- K₃Cs in Fm3̄m: LDA (remark: doubtful) avg. Fermi velocity vF 5.223 10⁵ m/s
- AlAgCoTi in P4mm, -1.2% biaxial strain in the (001) plane: PBEsol (remark: doubtful) avg. Fermi velocity vF 2.446 10⁵ m/s